Calculations on Fm-3m NaF(100) on P63/mmc BN(0001) with r2SCAN+rVV10 with HSE06 band edges yield a valence offset (film less substrate) of -1.98 eV and a conduction offset (film less substrate) of 1.34 eV.
With r2SCAN+rVV10 with HSE06 band edges, we obtain for Pnma Sr3GeO(010) on C2/c LuNbO4(010) a valence offset (film less substrate) of 4.79 eV and a conduction offset (film less substrate) of 0.247 eV.
With r2SCAN+rVV10 with HSE06 band edges, we obtain for the SnF₃(100)/SmSF(001) heterojunction (remark: 4f levels left out) a valence offset (film less substrate) of -0.835 eV and a conduction offset (film less substrate) of 1.10 eV.
Calculations on F-43m CdSe(110) on F-43m SiGe(110) with r2SCAN+rVV10 with HSE06 band edges yield a valence offset (film less substrate) of -1.30 eV and a conduction offset (film less substrate) of -0.919 eV.
With r2SCAN+rVV10 with HSE06 band edges, we obtain for C2/c CaAl4O7(110) on P21/c Bi2O3(010) a valence offset (film less substrate) of -1.41 eV and a conduction offset (film less substrate) of 1.41 eV.
With r2SCAN+rVV10 with HSE06 band edges, we obtain for the Pb₂ZrTiO₆(110) [perovskite (100)]/ilmenite-type CaSnO₃(011̄2) heterojunction a valence offset (film less substrate) of 1.54 eV.
With r2SCAN+rVV10 with HSE06 band edges, we obtain for the InBr(010)/ZnTe(110) heterojunction a valence offset (film less substrate) of 0.229 eV and a conduction offset (film less substrate) of -0.499 eV.
Calculations on the K₂PdCl₄(001)/CuInSe₂(110) heterojunction, fit 2 with r2SCAN+rVV10 with HSE06 band edges yield a valence offset (film less substrate) of -1.99 eV and a conduction offset (film less substrate) of 0.314 eV.
Calculations on the Ba₃SiO₅(112)/BeSe(110) heterojunction with r2SCAN+rVV10 with HSE06 band edges yield a valence offset (film less substrate) of 2.44 eV and a conduction offset (film less substrate) of 4.05 eV.
With r2SCAN+rVV10 with HSE06 band edges, we obtain for the Sc₂O₃(100)/SiC(100) [F4̄3m] heterojunction a valence offset (film less substrate) of -1.12 eV and a conduction offset (film less substrate) of 2.34 eV.
With r2SCAN+rVV10 with HSE06 band edges, we obtain for the AlInAs₂(112) [zincblende (110)]/HgCdTe₂(100) [zincblende (110)] heterojunction a valence offset (film less substrate) of 0.0535 eV and a conduction offset (film less substrate) of 1.02 eV.
With r2SCAN+rVV10 with HSE06 band edges, we obtain for the BiOBr(001)/MoSe₂(0001) heterojunction a valence offset (film less substrate) of -2.47 eV and a conduction offset (film less substrate) of -1.08 eV.
With r2SCAN+rVV10 with HSE06 band edges, we obtain for the RuGe(110)/ScAlO₃(100) heterojunction a valence offset (film less substrate) of 3.62 eV and a conduction offset (film less substrate) of -2.37 eV.
With r2SCAN+rVV10 with HSE06 band edges, we obtain for R-3m GaGeTe(0001) on F-43m CdS(111)A a valence offset (film less substrate) of 0.648 eV and a conduction offset (film less substrate) of -0.658 eV.
With r2SCAN+rVV10 with HSE06 band edges, we obtain for the IrAs₃(100)/AlSb(100) heterojunction, fit 2 a valence offset (film less substrate) of 0.783 eV and a conduction offset (film less substrate) of -0.0424 eV.
With r2SCAN+rVV10 with HSE06 band edges, we obtain for the Ba₃P₁₄(010)/ZnO(101̄0) heterojunction a valence offset (film less substrate) of 1.66 eV and a conduction offset (film less substrate) of 1.57 eV.
With r2SCAN+rVV10 with HSE06 band edges, we obtain for P4/nmm SrTiN2(001) on I41/amd TiO2(112) a valence offset (film less substrate) of 3.25 eV and a conduction offset (film less substrate) of 1.57 eV.
With r2SCAN+rVV10 with HSE06 band edges, we obtain for the RbHoSe₂(0001)/tetragonal HfO₂(101) heterojunction (remark: 4f levels left out) a valence offset (film less substrate) of 5.79 eV and a conduction offset (film less substrate) of 2.05 eV.
With r2SCAN+rVV10 with HSE06 band edges, we obtain for Pnma SrCaGe(001) on I4/mmm Sr4P2O(101) a valence offset (film less substrate) of 1.11 eV and a conduction offset (film less substrate) of 0.0632 eV.
With r2SCAN+rVV10 with HSE06 band edges, we obtain for the TiO₂(110) [P4₂/mnm]/PtO₂(100) heterojunction, fit 2 a valence offset (film less substrate) of -0.792 eV and a conduction offset (film less substrate) of 0.469 eV.
With r2SCAN+rVV10 with HSE06 band edges, we obtain for Pnnm RuSb2(010) on I-42d AgAlSe2(101) a valence offset (film less substrate) of 0.734 eV and a conduction offset (film less substrate) of -1.06 eV.
With r2SCAN+rVV10 with HSE06 band edges, we obtain for the ZrOS(110)/CsHgF₃(110) heterojunction a valence offset (film less substrate) of 1.10 eV and a conduction offset (film less substrate) of 2.25 eV.
Calculations on the RbLaO₂(101̄1)/CaBr₂(100) heterojunction, fit 3 with r2SCAN+rVV10 with HSE06 band edges yield a valence offset (film less substrate) of 1.49 eV and a conduction offset (film less substrate) of 0.355 eV.
Calculations on the NaCl(100)/Ca₃Ti₂O₇(100) heterojunction with r2SCAN+rVV10 with HSE06 band edges yield a valence offset (film less substrate) of -1.33 eV and a conduction offset (film less substrate) of 1.33 eV.
With r2SCAN+rVV10 with HSE06 band edges, we obtain for Fm-3m BaO(100) on F-43m LiAlSi(100) a valence offset (film less substrate) of -2.86 eV and a conduction offset (film less substrate) of -0.0996 eV.
Calculations on the NaMgF₃(101)/RbBr(100) heterojunction with r2SCAN+rVV10 with HSE06 band edges yield a valence offset (film less substrate) of -3.14 eV and a conduction offset (film less substrate) of 1.11 eV.
With r2SCAN+rVV10 with HSE06 band edges, we obtain for the Ga₂AsP(100) [zincblende (110)]/AlGaAs₂(100) [zincblende (110)] heterojunction a valence offset (film less substrate) of 0.0750 eV and a conduction offset (film less substrate) of 0.0848 eV.
Calculations on the Ag₂GeS₃(110)/TaON(111̄) heterojunction with r2SCAN+rVV10 with HSE06 band edges yield a valence offset (film less substrate) of 1.09 eV and a conduction offset (film less substrate) of -0.369 eV.
With r2SCAN+rVV10 with HSE06 band edges, we obtain for the CuAlS₂(110)/NaI(110) heterojunction a valence offset (film less substrate) of 1.14 eV and a conduction offset (film less substrate) of -0.193 eV.
With r2SCAN+rVV10 with HSE06 band edges, we obtain for the LiC(101)/GaAs(110) heterojunction a valence offset (film less substrate) of -2.38 eV and a conduction offset (film less substrate) of 0.962 eV.
With r2SCAN+rVV10 with HSE06 band edges, we obtain for the MgGeP₂(001)/KZnF₃(100) heterojunction a valence offset (film less substrate) of 3.27 eV and a conduction offset (film less substrate) of -1.03 eV.
With r2SCAN+rVV10 with HSE06 band edges, we obtain for the Sr₃P₂O₈(0001)/WS₂(0001) heterojunction a valence offset (film less substrate) of -0.500 eV and a conduction offset (film less substrate) of 5.53 eV.